At the r2SCAN meta-GGA level, Sm3InC (Pm-3m, No. 221) shows a ρ_calc of 7.45 g cm⁻³, an energy relative to the most stable decomposition products of -75 meV per atom and a DOS(EF) of 0.20 per eV per atom. According to r2SCAN meta-GGA, Hf3V3Ga2B (P-62m, No. 189) has a ρ_calc of 9.92 g cm⁻³, an energy relative to the most stable decomposition products of 58 meV per atom, an E_coh of 5.46 eV/atom and a DOS(EF) of 0.30 per eV per atom.